Calculated properties

| crystal | space group | method | ε″ (interband, 3 eV) | ε″ (interband, 5 eV) |
|---|---|---|---|---|
| EuNaP2Pt2 | P63/mmc | DFT-r2SCAN | 3.2 | 6.4 |
| Pd9TeTi2 | P4/mmm | DFT-r2SCAN | 22 | 6.5 |